Br trapped at a vacancy of N in TaN (P-6m2) (Br next to 6 Ta and 8 N) was studied in DFT-r2SCAN, where its lowest of the three local vibrational mode energies of Br (host atoms fixed) equals 40 meV, its intermediate ħω of the three localized Br modes in a rigid host lattice equals 40 meV and its energy of the highest of the three local vibrational modes of Br in a frozen host lattice equals 43 meV.